Simulation summary

## interfacial N dangling bond backed by two Si and one Ga, with F added, in Si3N4 on the polar faces of GaN, 1.3 Å into the amorphous Si3N4 from interface 1, the Ga face, (0001), of GaN against Si3N4
r2SCAN results
remark: one site in one model; the glass itself may hold the carrier; a lower structure may be missing; the passivant doesn't stay bonded at the defect; the defect moves or rebonds away from this site; the same calculation in HSE06 missed its lab check
transition level above valence band of GaN (-1/-2): 0.93 eV

## an O vacancy with added H near the interface of SiO2 on the polar faces of GaN, 1.4 Å into the amorphous SiO2 from interface 2, the N face, (000-1), of GaN against SiO2
r2SCAN results
remark: one site in one model; a metastable level in HSE06; the passivant doesn't stay bonded at the defect; a nearby site is lower; a lower state of another sort isn't counted; includes a wider rearrangement of the stack; the same calculation in HSE06 missed its lab check
transition level above valence band of GaN (+3/+2): 2.01 eV

## an O vacancy with added 2 H near the interface of Al2O3 on GaN(0001), 2.7 Å into the amorphous Al2O3 from interface 1, the Ga face, (0001), of GaN against Al2O3
HISS results
remark: one site in one model; a metastable level in HSE06; the passivant doesn't stay bonded at the defect; the defect moves or rebonds away from this site; the same calculation in HSE06 missed its lab check
transition level above valence band of GaN (+3/+2): 0.44 eV

## a Ga vacancy near the interface of pseudomorphic Al0.25Ga0.75N on GaN(0001), 1.0 Å into the Al0.25Ga0.75N from interface 2, the N face, (000-1), of GaN against Al0.25Ga0.75N, at a site bonded to 4 N
TASK results
remark: one site in one model; one charge is only metastable; the defect moves or rebonds away from this site; a broken-symmetry spin state; the same calculation in HSE06 missed its lab check
transition level above valence band of GaN (+2/+1): -0.39 eV

## a Ga vacancy with added 3 H near the interface of Al2SiO5 on GaN(0001), 3.5 Å into the GaN from interface 1, the Ga face, (0001), of GaN against Al2SiO5
HSE06 results
remark: one site in one model; a metastable level; this method missed its lab check
transition level above valence band of GaN (+1/0): 0.48 eV

## interstitial O near the interface of HfO2 on GaN(0001), 1.0 Å into the amorphous HfO2 from interface 1, the Ga face, (0001), of GaN against HfO2, bonded to 2 Ga + 1 N at charge +2, bonded to 1 Ga + 2 Hf at charge -2
TASK results
remark: one site in one model; includes a wider rearrangement of the stack; the defect moves or rebonds away from this site; not converged with the cell's size; the same calculation in HSE06 missed its lab check
transition level above valence band of GaN (0/-2): 0.51 eV

## Ga vacancy near the pseudomorphic Al0.5Ga0.5N/GaN(0001) interface, 4.1 Å into the Al0.5Ga0.5N from interface 1, the Ga face, (0001), of GaN against Al0.5Ga0.5N, at a site bonded to 4 N
TASK results
remark: one site in one model; one charge is only metastable; the defect moves or rebonds away from this site; not converged with the cell's size; the same calculation in HSE06 missed its lab check
transition level above valence band of GaN (+4/+3): -0.52 eV